Simulation summary

When the Cl_O defect in a-In-Ga-Zn-O with a cation ratio of In:Ga:Zn = 1:3:2 (at an O site originally bonded to Ga at 1.82 Å, Ga at 1.88 Å, Zn at 1.94 Å) is calculated with HISS (remark: a learned potential made the glass; not checked against measurements; one site in one model), the Fermi level, counted upwards from the conduction band minimum, at which the ion takes two electrons and parts into a neutral O vacancy and a distant ion (charge +1) is -0.20 eV.
We ran DD-PBE0 on F on O's site in amorphous In-Ga-Zn oxide (In:Ga:Zn = 5:1:3) (at an O site originally bonded to Zn at 2.06 Å, In at 2.09 Å, In at 2.12 Å, In at 2.46 Å) (remark: a learned potential made the glass; not checked against measurements; one site in one model) and found that its Fermi level, counted upwards from the conduction band minimum, at which the ion takes two electrons and parts into a neutral O vacancy and a distant ion (charge +1) is 0.66 eV.
We ran HISS on amorphous indium gallium oxide (1:1 In:Ga) with one O replaced by F (at an O site originally bonded to Ga at 1.85 Å, Ga at 1.88 Å, Ga at 2.04 Å) (remark: a learned potential made the glass; not checked against measurements; one site in one model; includes a lasting rearrangement of the glass) and found that its Fermi level, counted upwards from the conduction band minimum, at which the ion takes two electrons and parts into a neutral O vacancy and a distant ion (charge +1) is 0.76 eV.
We ran DD-PBE0 on F_O in a-InGaZnO4 (cooling rate 3 K/ps) (at an O site originally bonded to Zn at 2.02 Å, In at 2.07 Å, Zn at 2.10 Å, In at 2.12 Å) (remark: a learned potential made the glass; not checked against measurements; one site in one model; includes a lasting rearrangement of the glass) and found that its Fermi level, counted upwards from the conduction band minimum, at which the ion takes two electrons and parts into a neutral O vacancy and a distant ion (charge +1) is 0.28 eV.